r2SCAN+U gives K₂LiFeO₃ (Cmme) a largest atomic magnetic moment of 3.65 Bohr magnetons, a net magnetization of 0.00 T and an energy by which FM order is favored over the best competing order of -184 meV per magnetic atom.
DFT-r2SCAN gives NiNb₃S₆ (P6₃22) a largest atomic magnetic moment of 1.21 Bohr magnetons, a net magnetization of 0.00 T, an absolute DOS spin polarization at EF of 0.00 % and an energy by which FM order is favored over the best competing order of -14 meV per magnetic atom.